Compound & Case & Method & Remark & Result \\
\hline
amorphous WO3 with 4.1 OH per nm² (a model of tungsten's native oxide) & reaction O-H* + Ru(EtCp)2 → O-Ru(EtCp)* + EtCpH (Ru(EtCp)2 = bis(ethylcyclopentadienyl)ruthenium) at a full inhibitor layer of acetic acid (bound by AcOH + OH* → C2H3O2* + H2O; 3.4 per nm²), 1.46 nm² cell, gas at 10 Pa & transition-state theory on r²SCAN+rVV10 & not checked against measurements; from a constrained structure, not a true saddle; one patch of a glass that a learned potential made; with estimated vibrations & log10 of the net turnover frequency in s⁻¹ at 150 °C, neglecting competing reactions -27.0; log10 of the net turnover frequency in s⁻¹ at 250 °C, neglecting competing reactions -22.1; log10 of the net turnover frequency in s⁻¹ at 350 °C, neglecting competing reactions -18.7 \\
bare Si0.5Ge0.5(100), with buckled dimers (p(2×2)) versus amorphous SiO2 with 4.1 OH per nm² & initial uptake of (tert-butyl)phosphine with no inhibitor, p$_{precursor}$ = 10 Pa & transition-state theory on optB88-vdW//r²SCAN+rVV10 (no better than guessing on published processes) & r2SCAN+rVV10 missed its lab check on sticking probabilities; first steps on ideal surfaces, not a film's selectivity; one patch of a glass that a learned potential made; the limits are for a further step that takes 1 s or no time; the slab has a lower form; this approach missed its lab check on selectivity; uptake on SiO2 may be too low; uptake on bare SiGe may be too low & lower limit of log10 of the uptake-rate selectivity for bare SiGe over SiO$_{2}$ at 400 °C 12.3; lower limit of log10 of the uptake-rate selectivity for bare SiGe over SiO$_{2}$ at 500 °C 9.2; lower limit of log10 of the uptake-rate selectivity for bare SiGe over SiO$_{2}$ at 600 °C 7.7; upper bound on log10 of the uptake rate ratio of bare SiGe to SiO$_{2}$ at 400 °C 18.5; upper bound on log10 of the uptake rate ratio of bare SiGe to SiO$_{2}$ at 500 °C 16.5; upper bound on log10 of the uptake rate ratio of bare SiGe to SiO$_{2}$ at 600 °C 14.8 \\
conversion of adsorbed AlH(CH$_{3}$)$_{2}$ and adsorbed IrF$_{6}$ into adsorbed AlH(CH$_{3}$)$_{2}$F and adsorbed IrF$_{5}$ on Al/Ir-terminated IrAl(110) & - & optB88-vdW//rev-vdW-DF2 & this method puts whole depositions too far uphill; a bond is so stretched that an adsorbate may be little more than its pieces; the surface itself rearranges & ΔE$_{r}$ (each adsorbed species calculated separately) -2.92 eV \\
the reaction CH2C* → CHC* + H* on Si-terminated IrSi(011) (axes b < a < c) & - & harmonic transition-state theory on rev-vdW-DF2 & this method missed its lab check on barriers & log10(k$_{1}$/s⁻¹), forward step, T = 200 °C 2.3; log10(k$_{1}$/s⁻¹), forward step, T = 300 °C 4.2; log10(k$_{1}$/s⁻¹), forward step, T = 400 °C 5.5; 300 °C reverse rate constant per site at unit coverages, log10(k/s⁻¹) 6.3 \\